cubic Ni8N (Fm-3m, cubic) was studied in LDA (VWN), where its density of electronic states g(E) within roughly 0.2 eV on either side of the Fermi level equals 1.444 states/eV per atom, its spin polarization ratio near the Fermi energy equals -38.45 % and its maximum local spin moment equals 0.566 Bohr magnetons.

tetragonal Mg3Zr (P4/mmm, tetragonal) was studied in r2SCAN+rVV10, where its density of electronic states g(E) within roughly 0.2 eV on either side of the Fermi level equals 0.583 states/eV per atom and its Fermi velocity averaged over the Fermi surface equals 5.210 10⁵ m/s.

orthorhombic Ti3Mo (Immm, orthorhombic) was studied in r2SCAN meta-GGA, where its density of electronic states g(E) within roughly 0.2 eV on either side of the Fermi level equals 1.195 states/eV per atom, its Fermi velocity averaged over the Fermi surface equals 2.804 10⁵ m/s, its free-carrier plasma energy averaged over all directions equals 4.288 eV and its (ρλ)_avg over directions equals 9.006 10⁻¹⁶ Ω m².

Within revTPSS, tetragonal VAg (P4/nmm, tetragonal) (at 16 GPa) is found to have a density of electronic states g(E) within roughly 0.2 eV on either side of the Fermi level of 0.992 states/eV per atom and a Fermi velocity averaged over the Fermi surface of 3.067 10⁵ m/s.

Within r2SCAN meta-GGA, cubic TaNbAl4 (F-43m, cubic) (on the lattice of ZrNbAl4) is found to have a density of electronic states g(E) within roughly 0.2 eV on either side of the Fermi level of 0.672 states/eV per atom, a free-carrier plasma energy averaged over all directions of 4.940 eV and a (ρλ)_avg over directions of 10.72 10⁻¹⁶ Ω m².

Within HISS, hexagonal IrRu3 (P63/mmc, hexagonal) is found to have a density of electronic states g(E) within roughly 0.2 eV on either side of the Fermi level of 0.636 states/eV per atom.

Within BLYP, Sr2PtCuAs2 (P-6m2) is found to have a density of electronic states g(E) within roughly 0.2 eV on either side of the Fermi level of 0.430 states/eV per atom.

Within r2SCAN+SOC, Ca2Cu2AsSb (P-6m2) (-1.2% biaxial strain in the (10-10) plane) is found to have a density of electronic states g(E) within roughly 0.2 eV on either side of the Fermi level of 0.143 states/eV per atom, a ΔE vs. the undeformed cell of 2.482 meV per atom and a ⟨σ_∥⟩ (tension positive) of -1.556 GPa.

tetragonal Sc4PdHg (P4/mmm, tetragonal) was studied in r2SCAN meta-GGA, where its density of electronic states g(E) within roughly 0.2 eV on either side of the Fermi level equals 1.343 states/eV per atom.

TaVGe (P-62m) was studied in r2SCAN meta-GGA, where its density of electronic states g(E) within roughly 0.2 eV on either side of the Fermi level equals 0.240 states/eV per atom, its spin polarization ratio near the Fermi energy equals -23.96 %, its maximum local spin moment equals 1.357 Bohr magnetons and its relative energy vs. the P4/nmm polymorph equals -0.97 meV per atom.

cubic Ti3W (Pm-3n, cubic) was studied in HSEsol+SOC, where its density of electronic states g(E) within roughly 0.2 eV on either side of the Fermi level equals 1.478 states/eV per atom.

Within WC, Ti3Li (P4/mmm) is found to have a density of electronic states g(E) within roughly 0.2 eV on either side of the Fermi level of 1.206 states/eV per atom and a Fermi velocity averaged over the Fermi surface of 1.689 10⁵ m/s.